Computed values

Task: estimate the HISS result for tetragonal Ga$_{7}$PSb$_{6}$ (I$\bar{4}$m2, tetragonal).
Answer: calculated E$_{gap}$ 1.10 eV

Task: estimate the GGA-PBEsol result for hexagonal CaMg$_{2}$BN$_{3}$ (P6$_{3}$/mmc, hexagonal) (-1% biaxial strain in the (0001) plane).
Answer: V/N 14.0 Å³/atom

Q: What does SOGGA give for rhombohedral GaIn$_{3}$S$_{3}$Se$_{3}$ (R3, rhombohedral)?
A: The calculated E$_{gap}$ is 0.00 eV.

Task: estimate the HISS result for orthorhombic LaBr$_{2}$Cl (Cmcm, orthorhombic).
Answer: θ$_{D}$ from the mean sound velocity 128.9 K

Q: What does SevenNet-0 (machine-learned potential) give for Zr3CuPd2Al3 (P-62m) (remark: doubtful: it relaxed to a cell whose proportions differ from the given one's by over 8%; without LO-TO splitting)?
A: The top zone-centre optical mode is 267 cm⁻¹.

Task: estimate the MS2 result for tetragonal Au-Ag-Ga compound Au$_{2}$AgGa (I4/mmm, tetragonal).
Answer: DOS within ~0.2 eV of E$_{F}$ 0.344 states/eV per atom and Fermi-surface average of v$_{F}$ 10.36 10⁵ m/s

Q: What does r²SCAN give for orthorhombic V$_{2}$Hf$_{2}$C$_{3}$N (Pmmm, orthorhombic) (on the lattice of Hf2Ta2C3N)?
A: The average nearest-neighbor distance ⟨d$_{NN}$⟩ is 2.209 Å and the mean distance between the vanadium site and the 6 closest atoms is 2.270 Å.

Task: estimate the optB88-vdW result for rhombohedral Hg$_{3}$BeTeS$_{3}$ (R3m, rhombohedral).
Answer: mixing energy relative to BeHg$_{3}$Te$_{4}$ and BeHg$_{3}$S$_{4}$ in the P$\bar{4}$3m structure 12.34 meV per atom